First-principles data

## Si2H6 on (CH3)3CN-precovered Mo(110) (1.7 (CH3)3CN/nm²), supercell area of 1.75 nm²
rev-vdW-DF2 results
remark: an adsorbed state may be short-lived; only a state on top of the layer, and a chemisorbed one may have been missed; it may split as it lands
net QTAIM charge on the adsorbate: -0.01 e
adsorption-induced work function change: 0.06 eV
highest harmonic wavenumber of the adsorbate: 2162 1/cm

## CH3CH2CHC adsorbed on Ir(111)
rev-vdW-DF2 results
net QTAIM charge on the adsorbate: -0.27 e
work function shift on adsorption at 1 adsorbate per 1.03 nm²: -0.67 eV
highest harmonic wavenumber of the adsorbate: 3018 1/cm

## Co2(CO)8 adsorbed on α-cristobalite SiO2(101) with 4.9 single silanols per nm², coverage 0.61 per nm², intact
r2SCAN+rVV10 results
net atoms-in-molecules (Bader) charge on the adsorbate: -0.02 e
VL shift upon adsorption: -0.21 eV

## Ru(C6H6)(chd) adsorbed on Ru(0001) precovered with 1.3 C6H6 per nm², 1.59 nm² cell, chd: 1,3-cyclohexadiene
rev-vdW-DF2 results
net QTAIM charge on the adsorbate: -0.31 e
adsorption-induced work function change: -0.34 eV
highest harmonic wavenumber of the adsorbate: 3097 1/cm